DFT results

1. UCa2Tl3Te6 in No. 12: r2SCAN+rVV10 shifted to the HSE06 gap calculated absorption onset energy minus bandgap 0.41 eV, lowest photon energy with direct absorption coefficient α_dir ≥ 10 μm⁻¹ 1.28 eV, absorption coefficient at 589 nm from direct transitions 17 per μm, ideal solar cell efficiency for a 0.5 μm thick absorber with direct absorption only 14.2 %
2. TiGeO3 in R-3: r2SCAN + spin-orbit coupling r2SCAN band gap with spin-orbit coupling 1.17 eV